PBE+D3(BJ) predicts that an ultrathin sheet of CdBr2 (bilayer, 0° twist, Br over deeper-lying Br) has a binding energy per unit area between the two layers of 0.195 J/m^2.

MACE-MPA-0+D3(BJ) (machine-learned potential) gives an ultrathin sheet of InSbSeTe2 (bilayer, one layer rotated by 180°, Te directly above In) a binding energy per unit area between the two layers of 0.453 J/m^2.

rev-vdW-DF2 gives an ultrathin sheet of MoTe2 (bilayer, one layer rotated by 180°, Te directly above Mo) (remark: doubtful) a binding energy per unit area between the two layers of 0.343 J/m^2.

PBE+D3(BJ) gives a sheet of WSSe (two layers, parallel, S over Se) a binding energy per unit area between the two layers of 0.370 J/m^2.

LDA predicts that an ultrathin sheet of MoSe2 (bilayer, 180° twist, Se above a hollow site) has a binding energy per unit area between the two layers of 0.191 J/m^2.

rev-vdW-DF2 gives an ultrathin sheet of C (bilayer, 0° twist, C atop C) a binding energy per unit area between the two layers of 0.265 J/m^2.

PBE+D3(BJ) predicts that an ultrathin sheet of ordered InSe0.5S0.5 (bilayer, 180° twist, Se above a hollow site) has a binding energy per unit area between the two layers of 0.297 J/m^2.

r²SCAN+D3(BJ) predicts that an ultrathin sheet of SnS2 (bilayer, parallel stacking, S over Sn) has a binding energy per unit area between the two layers of 0.257 J/m^2.

PBE+D3(BJ) gives an ultrathin sheet of TiSe2 (bilayer, 0° twist, Se atop Se) a binding energy per unit area between the two layers of 0.343 J/m^2.

PET-OMat-S+D3(BJ) (machine-learned potential) gives an ultrathin sheet of SnSSe (bilayer, 180° twist, Se on top of Se) a binding energy per unit area between the two layers of 0.324 J/m^2.

r²SCAN+D3(BJ) gives an ultrathin sheet of Bi2Se2Te (bilayer, one layer rotated by 180°, Se directly above Te) a binding energy per unit area between the two layers of 0.309 J/m^2.

PET-MAD-S 1.6+D3(BJ) (machine-learned potential) gives an ultrathin sheet of SbGaSe2S (bilayer, 0° twist, Se atop Se) a binding energy per unit area between the two layers of 0.385 J/m^2.